Task: estimate the harmonic transition-state theory on RPBE//rev-vdW-DF2 result for the reaction Rh(acac)(CO)2* → Rh(CH3C(O)CHC(CH2)O)(CO)2* + H* on Rh(211) precovered with 7.9 NH per nm² (1.78 nm² cell, acac: acetylacetonate) (remark: may be too fast, as any rise to the separated fragments isn't counted).
Answer: log10 of the rate constant of the forward reaction in s⁻¹ at 200 °C -8.6, log10 of the rate constant of the forward reaction in s⁻¹ at 300 °C -5.0, log10 of the rate constant of the forward reaction in s⁻¹ at 400 °C -2.5 and decadic logarithm of the reactive sticking coefficient at 300 °C in the absence of blocking by the layer -24.1

Q: What does harmonic transition-state theory on RPBE//rev-vdW-DF2 give for the reaction MoHCp(CO)3* + H* → MoH(CO)3* + CpH* on Mo(110) precovered with 11.4 H per nm² (1.75 nm² cell) (remark: it may split as it lands; the barrier may be far too high, as the path may not begin at the reactant's lowest pose; the path's real top is probably higher; only an estimate, as no saddle converged; may be too fast, as any rise to the separated fragments isn't counted)?
A: The log10 of the site-normalized forward rate constant in s⁻¹ at unit coverages, 200 °C is -26.1, the log10 of the site-normalized forward rate constant in s⁻¹ at unit coverages, 300 °C is -19.0 and the log10 of the site-normalized forward rate constant in s⁻¹ at unit coverages, 400 °C is -14.0.